First-principles data

- Fe3S [P4/nmm]: DFT-r2SCAN (remark: the magnetic order is undecided) largest local moment 2.89 μ_B, saturation magnetic polarisation J<sub>s</sub> 1.60 T, Fermi-level spin polarization magnitude 6 %, energy of the lowest non-ferromagnetic order relative to the ferromagnetic state 2 meV per magnetic atom